First-principles data

MoReS4, sheet
functional: DFT (PBE)
electron work function: 4.48 eV

lanthanum diiodide, sheet, both in-plane lattice constants changed by +3.2%
functional: PBE+D3
electron work function: 3.85 eV

HfTiSe₂Te₂, sheet
functional: DFT-LDA
electron work function: 5.13 eV

YF, sheet
functional: DFT-LDA
electron work function: 3.33 eV

MoSnS₂Te₂, sheet
functional: PBE+rVV10L
remark: doubtful
electron work function: 4.69 eV

titanium(IV) telluride, sheet
functional: RPBE
electron work function: 4.65 eV

ZrSeTe, sheet, +2% uniaxial strain in its plane, at right angles to a shortest lattice vector
functional: DFT-LDA
electron work function: 5.16 eV

ZrVSe₃Te, sheet
functional: DFT (PBEsol)
remark: doubtful
electron work function: 5.04 eV

SnSeTe, sheet
functional: HSE06 hybrid DFT
remark: doubtful: this k-mesh is coarse for a metal
electron work function: 5.11 eV

niobium(IV) selenide, sheet
functional: DFT (PBE)
electron work function: 4.93 eV

TaMo₂S₄TeSe, sheet
functional: MS2
remark: doubtful
electron work function: 5.21 eV

niobium(IV) telluride, sheet
functional: r2SCAN meta-GGA
electron work function: 4.74 eV

W₂ReMoO₈, sheet, both in-plane lattice constants changed by +1.5%
functional: DFT (PBEsol)
electron work function: 4.94 eV

TaSnSe₄, sheet, both in-plane lattice constants changed by +1.2%
functional: DFT (PBEsol)
electron work function: 5.35 eV

RuPd₄AlI₂, sheet, both in-plane lattice constants changed by +3%
functional: rSCAN
electron work function: 5.03 eV

Mo2ReS5Se, sheet, -2% uniaxial strain along a shortest lattice vector
functional: DFT (PBE)
remark: doubtful
electron work function: 4.53 eV

Re₂SSe₃, sheet
functional: DFT (PBEsol)
remark: doubtful
electron work function: 4.19 eV

MgP₂ZrS₆, sheet, at the lattice parameters of MgP₂TiS₆
functional: DFT (PBEsol)
remark: doubtful: the cells may be in different spin or electronic states, so their differences needn't come from the stated change
electron work function: 4.24 eV

Al2TeI2, sheet
functional: DFT-LDA
electron work function: 4.03 eV

HfNbMoS₆, sheet
functional: DFT (PBEsol)
electron work function: 5.51 eV

NbWSe₃S, sheet, both in-plane lattice constants changed by +1.6%
functional: DFT (PBE)
electron work function: 5.48 eV

tungsten telluride, sheet, uniaxially strained in-plane by +2%, normal to a shortest lattice vector
functional: WC
electron work function: 4.42 eV

HfPtSe₃Te, sheet, both in-plane lattice constants changed by -0.8%
functional: DFT (PBEsol)
remark: doubtful
electron work function: 4.49 eV

FeTe, sheet
functional: DFT (PBE)
electron work function: 4.25 eV

GaSbTe3, sheet
functional: DFT (PBEsol)
electron work function: 4.96 eV

In2Te3, sheet, -2% biaxial strain in its plane
functional: DFT (PBEsol)
electron work function: 5.17 eV

TiSnSe₄, sheet, both in-plane lattice constants changed by -1.5%
functional: DFT (PBEsol)
electron work function: 5.69 eV

WReS₃Se, sheet
functional: DFT (PBEsol)
remark: doubtful
electron work function: 4.46 eV

MgFeClBr₃, sheet
functional: WC
electron work function: 5.11 eV

TiMoSe₂Te₂, sheet, at the lattice parameters of WMoSe₂Te₂
functional: DFT (PBEsol)
electron work function: 4.60 eV

MoReS₃Se, sheet, -0.75% uniaxial strain along the shortest lattice vector
functional: r2SCAN meta-GGA
remark: doubtful
electron work function: 4.75 eV

tantalum(IV) sulfide, sheet
functional: r2SCAN meta-GGA
electron work function: 6.04 eV